Simulation summary

B solute at a Σ27 [1-10](115) symmetric tilt GB in FCC Cu, one impurity atom per 1.00 nm² by r²SCAN (remark: not checked against measurements) => segregation energy of the interstitial solute to the free surface, referenced to an interstitial site in bulk Cu, most favourable site on either fracture surface (negative favours segregation) -1.02 eV